crystal; case; theory; remark; vacuum level at the polarization's positive face minus that at its negative face [eV]
freestanding (111)-oriented Hf0.5Zr0.5O2 thin film 4 cation layers thick, cut from the ferroelectric orthorhombic Pca2_1 phase; c as the polar axis, Hf layers alternating with Zr layers, 45 Å² surface cell with 4 H2O added to each side and 1 H⁺ removed from the positive side and placed on the negative side; r2SCAN on r2SCAN+rVV10 geometries; "not checked against measurements; some molecules are loosely bound and turn easily; sensitive to the arrangement of H"; 0.95